First-principles data

Crystal & Space group & System & Functional & Remark & Principal ²⁷Al hyperfine coupling of smallest magnitude [MHz] & Intermediate-magnitude principal value of the ²⁷Al hyperfine tensor [MHz] & Principal ²⁷Al hyperfine coupling of largest magnitude [MHz] \\
\hline
α-Al$_2$O$_3$ & R$\bar{3}$c, rhombohedral & Cr substitutional on Al (CrAl), charge -2, spin 5/2, about C3 symmetry, nucleus: Al with 6 O at 1.78 to 2.00 Å, 3.85 Å from the atom with the most spin, mean of 3 alike & HSE & the isotropic part lacks core polarization & 0.93 & 1.08 & 2.02 \\
wurtzite AlN & P63mc & Zr on Al's site next to interstitial N, charge +1, spin 1/2, about C1 symmetry, nucleus: Al with 4 N at 1.85 to 1.87 Å, 2.7 Å from the atom with the most spin & HSE & the isotropic part lacks core polarization & 53.4 & 53.6 & 76.0 \\